Computed values

## fcc copper, (110) surface plane, thickness t = 7.6 Å
WC results
remark: doubtful
density of states within about 0.2 eV of the Fermi level: 0.391 states/eV per atom

## Mg2SiSe6S in R3, 2D sheet, 2L
hybrid DFT (HSE06) results
remark: doubtful: the step to a band edge, which was taken from another method's bands, may not hold here
ionization potential: 5.52 eV

## CoRu in P-3m1, (10-10) surface plane, thickness t = 6.9 Å
DFT (PBEsol) results
work function: 4.65 eV

## ordered Mg0.5Zn0.5S0.75Se0.25 in P3m1, antimony incorporated on the sulfur sublattice (next to 1 Mg and 3 Zn), ε_biaxial = +1.6%, strain plane (0001) in the ordered-cell basis, Sb doping level 8.33%
DFT (PBEsol) results
remark: doubtful: the moment doesn't fit the electron count, so bands are partly filled on this k-mesh
net spin moment of the cell: 0.556 μB
largest spin moment on one atom: 0.130 μB